{"compound": "Zr3O", "space_group": "R-3c", "system": "(10-10) surface", "method": "DFT (r2SCAN)", "work function [eV]": 3.08}